When cubic BiScO3 (bismuth scandium oxide) [Pm-3m, #221] (with the lattice vectors of BiAlO3) is calculated with DFT (PBEsol), the average nearest-neighbor distance ⟨dNN⟩ is 2.036 Å and the average nearest-neighbor distance at the 6-coordinate Sc site is 1.880 Å.

When rock-salt niobium(IV) carbide (with the lattice vectors of NbN) is calculated with DFT (PBEsol), the average nearest-neighbor distance ⟨dNN⟩ is 2.189 Å and the average nearest-neighbor distance at the 6-coordinate C site is 2.189 Å.

We ran DFT (PBEsol) on orthorhombic ordered GaP0.4As0.6 [Imm2, #44] (ε = +2% along [010], all other strain components zero) and found that its average nearest-neighbor distance ⟨dNN⟩ is 2.401 Å, its shortest Ga–neighbor distance in the first coordination shell is 2.380 Å and its distance from gallium to the furthest atom in its first coordination sphere is 2.476 Å.

When tetragonal FeNbO6Pb2 [P4/mmm, #123] (ε = +2% along [001], all other strain components zero) is calculated with DFT (PBE) (remark: not the ground state), the average nearest-neighbor distance ⟨dNN⟩ is 2.139 Å, the shortest Fe–neighbor distance in the first coordination shell is 1.994 Å and the distance from iron to the furthest atom in its first coordination sphere is 2.175 Å.

We ran PBE+D3(BJ) on tetragonal ordered Cd0.5Hg0.5I2 [P-4m2, #115] ((001) in-plane biaxial strain of -2.25%, no out-of-plane cell relaxation) and found that its average nearest-neighbor distance ⟨dNN⟩ is 2.810 Å, its shortest Hg–neighbor distance in the first coordination shell is 2.820 Å and its distance from mercury to the furthest atom in its first coordination sphere is 2.820 Å.

When cubic PbTiO3 (lead titanium oxide) [Pm-3m, #221] (with the lattice vectors of CaTiO3) is calculated with DFT (PBE), the average nearest-neighbor distance ⟨dNN⟩ is 2.100 Å and the average nearest-neighbor distance at the 12-coordinate Pb site is 2.742 Å.

When orthorhombic MoSi6W2 [C222, #21] (shear strain of +1.5% between the [001] and [010] directions) is calculated with DFT (PBEsol), the average nearest-neighbor distance ⟨dNN⟩ is 2.552 Å, the shortest Si–neighbor distance in the first coordination shell is 2.545 Å and the distance from silicon to the furthest atom in its first coordination sphere is 2.672 Å.

When rhombohedral O6RuScSr2 [R-3, #148] (with the lattice vectors of Sr2LaRuO6) is calculated with DFT (PBE), the average nearest-neighbor distance ⟨dNN⟩ is 2.205 Å and the average nearest-neighbor distance at the 6-coordinate Sc site is 2.220 Å.

We ran DFT (PBEsol) on tetragonal HfO6RuSr2 [I4/m, #87] ((001) in-plane biaxial strain of +2%, no out-of-plane cell relaxation) and found that its average nearest-neighbor distance ⟨dNN⟩ is 2.134 Å, its shortest Hf–neighbor distance in the first coordination shell is 2.056 Å and its distance from hafnium to the furthest atom in its first coordination sphere is 2.087 Å.

We ran DFT (PBE) on Ni3Cu3Sn2 [Pm] (-3% uniaxial strain along [001], other dimensions held) and found that its average nearest-neighbor distance ⟨dNN⟩ is 2.548 Å, its shortest Sn–neighbor distance in the first coordination shell is 2.623 Å and its distance from tin to the furthest atom in its first coordination sphere is 2.754 Å.

We ran DFT (PBE) on tetragonal AlAuNi [I-4m2, #119] (with the lattice vectors of NiCuAl) and found that its average nearest-neighbor distance ⟨dNN⟩ is 2.413 Å and its average nearest-neighbor distance at the 8-coordinate Au site is 2.413 Å.

When tetragonal ordered Al0.5In0.5N [P-4m2, #115] (with the lattice vectors of AlGaN2) is calculated with DFT (PBE), the average nearest-neighbor distance ⟨dNN⟩ is 1.889 Å and the average nearest-neighbor distance at the 4-coordinate In site is 2.058 Å.

We ran DFT (PBE) on tetragonal C2CrHf3N2 [P4mm, #99] ((001) in-plane biaxial strain of +1%, no out-of-plane cell relaxation) and found that its average nearest-neighbor distance ⟨dNN⟩ is 2.174 Å, its shortest C–neighbor distance in the first coordination shell is 2.098 Å and its distance from carbon to the furthest atom in its first coordination sphere is 2.405 Å.

When tetragonal AgBr5Li4 [I4/mmm, #139] (with the lattice vectors of Li4AgCl5) is calculated with DFT (PBE), the average nearest-neighbor distance ⟨dNN⟩ is 2.582 Å and the average nearest-neighbor distance at the 6-coordinate Br site is 2.650 Å.

When orthorhombic Ag2AuPtZn4 [Pmmm, #47] (with the lattice vectors of PtAuCu2Zn4) is calculated with DFT (PBEsol), the average nearest-neighbor distance ⟨dNN⟩ is 2.627 Å and the average nearest-neighbor distance at the 12-coordinate Ag site is 2.690 Å.

When orthorhombic Nb2O8TaV [Cmm2, #35] ((001) in-plane biaxial strain of -1.5%, no out-of-plane cell relaxation) is calculated with r2SCAN meta-GGA, the average nearest-neighbor distance ⟨dNN⟩ is 1.978 Å, the shortest V–neighbor distance in the first coordination shell is 1.980 Å and the distance from vanadium to the furthest atom in its first coordination sphere is 2.067 Å.

When monoclinic ordered CdScAl0.5Ga0.5O4 [Pm, #6] (with the lattice vectors of Mg2Sc2AlGaO8) is calculated with DFT (PBEsol), the average nearest-neighbor distance ⟨dNN⟩ is 1.909 Å and the average nearest-neighbor distance at the 4-coordinate Cd site is 2.082 Å.

We ran DFT (PBE) on In4AuSb5 [R3m] (on the lattice of In4GaSb5) and found that its average nearest-neighbor distance ⟨dNN⟩ is 2.824 Å and its average nearest-neighbor distance at the 4-coordinate Au site is 2.745 Å.

We ran rev-vdW-DF2 on MoSeTe [P-6m2] (+2% biaxial strain in the (0001) plane, other dimensions held) and found that its average nearest-neighbor distance ⟨dNN⟩ is 2.653 Å, its shortest Te–neighbor distance in the first coordination shell is 2.723 Å and its distance from tellurium to the furthest atom in its first coordination sphere is 2.723 Å.

When orthorhombic FePt3 [Cmmm, #65] ((001) in-plane biaxial strain of +4.5%, no out-of-plane cell relaxation) is calculated with DFT (PBEsol), the average nearest-neighbor distance ⟨dNN⟩ is 2.742 Å, the shortest Fe–neighbor distance in the first coordination shell is 2.742 Å and the distance from iron to the furthest atom in its first coordination sphere is 2.838 Å.

We ran DFT (PBE) on hcp Ag [P63/mmc] (+1.5% biaxial strain in the (0001) plane, other dimensions held) and found that its average nearest-neighbor distance ⟨dNN⟩ is 2.954 Å, its shortest Ag–neighbor distance in the first coordination shell is 2.954 Å and its distance from silver to the furthest atom in its first coordination sphere is 2.977 Å.

When Ga7P4Sb3 [Cm] (+1.5% biaxial strain in the (001) plane, other dimensions held) is calculated with DFT (PBE), the average nearest-neighbor distance ⟨dNN⟩ is 2.465 Å, the shortest Sb–neighbor distance in the first coordination shell is 2.634 Å and the distance from antimony to the furthest atom in its first coordination sphere is 2.720 Å.

We ran DFT (PBEsol) on rhombohedral CdCoO2 [R-3m, #166] ((0001) in-plane biaxial strain of +3.6%, no out-of-plane cell relaxation) and found that its average nearest-neighbor distance ⟨dNN⟩ is 2.226 Å, its shortest O–neighbor distance in the first coordination shell is 2.174 Å and its distance from oxygen to the furthest atom in its first coordination sphere is 2.380 Å.

We ran DFT (PBEsol) on a freestanding sheet of ordered HfSSe0.5Te0.5 (under an in-plane biaxial strain of -2.4%) and found that its average nearest-neighbor distance ⟨dNN⟩ is 2.584 Å, its distance between the outermost atomic planes is 3.364 Å, its shortest S–neighbor distance in the first coordination shell is 2.494 Å and its distance from sulfur to the furthest atom in its first coordination sphere is 2.515 Å.

When Sr2HgH6 [I4/mmm] (on the lattice of Ba2HgH6) is calculated with r2SCAN meta-GGA, the average nearest-neighbor distance ⟨dNN⟩ is 2.233 Å and the average nearest-neighbor distance at the 4-coordinate Sr site is 2.593 Å.

We ran DFT (PBEsol) on monoclinic Pt3Sn2Zn3 [Pm, #6] (shear strain of +1.2% between the [010] and [100] directions) and found that its average nearest-neighbor distance ⟨dNN⟩ is 2.622 Å, its shortest Pt–neighbor distance in the first coordination shell is 2.545 Å and its distance from platinum to the furthest atom in its first coordination sphere is 3.224 Å.

When monoclinic CoNi2Pt [P2/m, #10] (with the lattice vectors of CoNi2Cu) is calculated with DFT (PBEsol), the average nearest-neighbor distance ⟨dNN⟩ is 2.442 Å and the average nearest-neighbor distance at the 12-coordinate Pt site is 2.466 Å.

When MoRuPt4Si6 [Pm] (+3.38% shear strain between [010] and [001]) is calculated with DFT (PBEsol), the average nearest-neighbor distance ⟨dNN⟩ is 2.414 Å, the shortest Pt–neighbor distance in the first coordination shell is 2.361 Å and the distance from platinum to the furthest atom in its first coordination sphere is 2.969 Å.

We ran r2SCAN meta-GGA on tetragonal ordered Hf0.6Zr0.4O2 [I4/mmm, #139] ((001) in-plane biaxial strain of +3%, no out-of-plane cell relaxation) and found that its average nearest-neighbor distance ⟨dNN⟩ is 2.230 Å, its shortest Hf–neighbor distance in the first coordination shell is 2.228 Å and its distance from hafnium to the furthest atom in its first coordination sphere is 2.229 Å.

When a freestanding sheet of Hf2S5SeTi (with the lattice vectors of Hf2ZrS5Se) is calculated with DFT (PBE), the average nearest-neighbor distance ⟨dNN⟩ is 2.516 Å, the distance between the outermost atomic planes is 2.995 Å and the average nearest-neighbor distance at the 6-coordinate Ti site is 2.502 Å.

We ran DFT (PBEsol) on tetragonal BaP2Ru2 [I4/mmm, #139] (with the lattice vectors of BaFe2P2) and found that its average nearest-neighbor distance ⟨dNN⟩ is 2.451 Å and its average nearest-neighbor distance at the 4-coordinate Ru site is 2.263 Å.

We ran DFT (PBEsol) on orthorhombic B2Fe2MnNi [Fmm2, #42] (shear strain of +1.8% between the [100] and [010] directions) and found that its average nearest-neighbor distance ⟨dNN⟩ is 2.115 Å, its shortest Ni–neighbor distance in the first coordination shell is 2.120 Å and its distance from nickel to the furthest atom in its first coordination sphere is 2.685 Å.